DFT results

Crystal	Space group	System	Theory	Remark	Energy of formation [eV per atom]	experiment
tetragonal Cd2ZnS2Se	I-4m2	-	DFT (PBEsol)	-	-0.64	-
rhombohedral ordered Mg0.2Zn0.8O	R3m	-	DFT (PBEsol)	doubtful: it includes the strain energy of another functional's geometry	-1.66	-
triclinic ordered AlSb0.6P0.2As0.2	P1	-	DFT (PBE)	-	-0.30	-
tetragonal ordered PbS0.5Se0.5	P4/nmm	-	PW91	doubtful: it includes the strain energy of another functional's geometry	-0.56	-
trigonal CuSbPCl	P3m1	2D slab, 1-layer slab	PBE+D3(BJ)	-	-0.06	-
ReSTe	R3m	-	PET-MAD-S 1.6 (machine-learned potential)	doubtful: it includes the strain energy of another functional's geometry	0.05	-
Sr4AlGaTa2O12	P4/m	-	SevenNet-l3i5 (machine-learned potential)	-	-2.88	-
tetragonal EuMnCoAs2	I-4m2	-	DFT (PBEsol)	-	-0.69	-
trigonal Sc9B3In2Sn	P-3m1	-	DFT (r2SCAN)	-	-0.57	-
monoclinic ordered In0.75Ga0.25Se0.75S0.25	Pm	-	SevenNet-l3i5+D3(BJ) (machine-learned potential)	-	-0.52	-
monoclinic Ge2ScBiSeTe4	Cm	-	DFT (PBEsol)	-	-0.41	-
rhombohedral NaInSe2	R-3m	-	DFT (PBEsol)	-	-0.80	-
orthorhombic Ca2Mg2OF6	Pmmn	-	DFT (LDA)	-	-3.69	-
trigonal ordered Sn0.5Ge0.25Si0.25	P3m1	-	PET-OMAD-S (machine-learned potential)	-	0.16	-
monoclinic ordered W0.5Mo0.5SSe	Pm	-	DFT (PBE)	doubtful: it includes the strain energy of another functional's geometry	-0.74	-
gamma-CuI	F-43m	-	PET-OMAD-S (machine-learned potential)	-	-0.25	formation enthalpy = -67.8 kJ/mol (marshite, 298 K)